Simulation summary

Task: estimate the r2SCAN result for LaCoNi (P-6m2).
Answer: solar absorptance α$_{s}$ (opaque) 40 %, fraction of daylight transmitted by a 10-nm-thick film 17 %, bandwidth of hyperbolic dispersion 0.00 eV and mean interband ε″ (800–2500 nm) 46

Q: What does r2SCAN give for orthorhombic CaSr$_{2}$Si$_{2}$ (Immm)?
A: The solar absorptance α$_{s}$ (opaque) is 57 %, the fraction of daylight transmitted by a 10-nm-thick film is 25 %, the bandwidth of hyperbolic dispersion is 0.00 eV and the mean interband ε″ (800–2500 nm) is 7.7.

Q: What does r2SCAN+rVV10 give for Ba3Cd2Sb4 (C2/m)?
A: The solar absorptance α$_{s}$ (opaque) is 63 %, the fraction of daylight transmitted by a 10-nm-thick film is 29 %, the bandwidth of hyperbolic dispersion is 0.08 eV and the mean interband ε″ (800–2500 nm) is 1.7.

Task: estimate the r2SCAN+rVV10 result for tetragonal InLaSr$_{2}$O (P4/mmm).
Answer: solar absorptance α$_{s}$ (opaque) 54 %, fraction of daylight transmitted by a 10-nm-thick film 35 %, bandwidth of hyperbolic dispersion 0.00 eV and mean interband ε″ (800–2500 nm) 18

Task: estimate the r2SCAN+rVV10 result for orthorhombic TiS$_{5}$ (Cmcm).
Answer: solar absorptance α$_{s}$ (opaque) 60 %, fraction of daylight transmitted by a 10-nm-thick film 34 %, bandwidth of hyperbolic dispersion 0.00 eV and mean interband ε″ (800–2500 nm) 13

Task: estimate the r2SCAN result for tetragonal AuLaAsF (P4/nmm).
Answer: solar absorptance α$_{s}$ (opaque) 59 %, fraction of daylight transmitted by a 10-nm-thick film 24 %, bandwidth of hyperbolic dispersion 0.00 eV and mean interband ε″ (800–2500 nm) 3.1

Q: What does r2SCAN give for Sc2Ru (I4/mmm)?
A: The solar absorptance α$_{s}$ (opaque) is 45 %, the fraction of daylight transmitted by a 10-nm-thick film is 32 %, the bandwidth of hyperbolic dispersion is 0.06 eV and the mean interband ε″ (800–2500 nm) is 41.

Q: What does r2SCAN give for tetragonal Sc$_{2}$Na$_{2}$Sb$_{2}$O (I4/mmm)?
A: The solar absorptance α$_{s}$ (opaque) is 68 %, the fraction of daylight transmitted by a 10-nm-thick film is 54 %, the bandwidth of hyperbolic dispersion is 0.00 eV and the mean interband ε″ (800–2500 nm) is 6.2.

Q: What does r2SCAN give for orthorhombic FeY$_{2}$Si (Amm2)?
A: The solar absorptance α$_{s}$ (opaque) is 46 %, the fraction of daylight transmitted by a 10-nm-thick film is 27 %, the bandwidth of hyperbolic dispersion is 0.00 eV and the mean interband ε″ (800–2500 nm) is 37.

Q: What does r2SCAN+rVV10 give for rhombohedral Hg$_{2}$TeS (R3m)?
A: The solar absorptance α$_{s}$ (opaque) is 68 %, the fraction of daylight transmitted by a 10-nm-thick film is 42 %, the bandwidth of hyperbolic dispersion is 0.00 eV and the mean interband ε″ (800–2500 nm) is 3.6.

Task: estimate the r2SCAN+rVV10 result for CsCl-type EuSe.
Answer: solar absorptance α$_{s}$ (opaque) 76 %, fraction of daylight transmitted by a 10-nm-thick film 72 % and mean interband ε″ (800–2500 nm) 6.3

Q: What does r2SCAN+rVV10 give for monoclinic Bi$_{4}$In$_{2}$Ra$_{3}$ (C2/m)?
A: The solar absorptance α$_{s}$ (opaque) is 57 %, the fraction of daylight transmitted by a 10-nm-thick film is 31 %, the bandwidth of hyperbolic dispersion is 0.00 eV and the mean interband ε″ (800–2500 nm) is 12.